Compound; Symmetry; Case; Method; Result
trigonal Al3 As1 Sb2; No. 156; germanium substituting for antimony (site 3 of 4), substituted fraction x = 1/12; DFT (PBEsol); "a 4.203 angstrom; c-axis length 20.97 angstrom; avg. dopant–NN distance (4 neighbors) 2.450 angstrom; change in average atomic volume -1.396 %"
B2AsSb; R3m; S substituting for As, 14.3% S; DFT-LDA; "a 3.512 angstrom; c-axis length 17.19 angstrom; avg. dopant–NN distance (4 neighbors) 2.056 angstrom; change in average atomic volume -0.882 %"
tetragonal Cd1 Hg1 I4; No. 115; -; PBE+D3(BJ); "a 4.416 angstrom; c-axis length 12.43 angstrom"
Mg2ZnO3; Immm; under +1.5% of biaxial strain in the (001) plane ({110} on the underlying cubic axes); DFT (PBEsol); "a 3.041 angstrom; lattice parameter b 4.292 angstrom; c-axis length 8.895 angstrom"